{"compound": "Ta15Ru", "space_group": "Pm-3m, no. 221", "method": "PET-OMAD-S (machine-learned potential)", "bulk modulus [GPa]": 185}
{"compound": "TaPt4Se8Te2", "space_group": "P3m1, no. 156", "method": "r2SCAN+D3(BJ)", "bulk modulus [GPa]": 41}
{"compound": "Ir6NiRu", "space_group": "Cmmm, no. 65", "method": "MACE-MPA-0 (machine-learned potential)", "bulk modulus [GPa]": 383}
{"compound": "Fe5BGe2", "space_group": "I4/mcm, no. 140", "method": "PET-OMat-S (machine-learned potential)", "bulk modulus [GPa]": 128}